DFT results

We ran LAK on r²SCAN geometries on an In atom (neighbours O at 2.05, 2.12, 2.18, 2.19 and 2.22 Å; nearest metal Zn at 3.06 Å; 4.6 Å from the defect) at an O vacancy with one H 2.5 Å away (charge 0; as H on metal; the missing O was bonded to 3 In; the metals nearest to the vacant site are In at 2.1 Å, In at 2.1 Å, In at 2.2 Å, Zn at 2.9 Å and Ga at 3.5 Å) in amorphous InGaZnO$_{4}$ cooled from the melt at 3 K/ps (remark: not checked against measurements; a learned potential made the glass; it may ionize in a larger cell; the isotropic part lacks core polarization; this form is never the stable one in HSE06) and found that its Fermi contact term for ¹¹⁵In is 145 MHz, its ¹¹⁵In hyperfine coupling tensor principal component (smallest in magnitude) is 141 MHz, its principal ¹¹⁵In hyperfine coupling constant of intermediate magnitude is 142 MHz and its principal value of A(¹¹⁵In) with the largest magnitude is 154 MHz.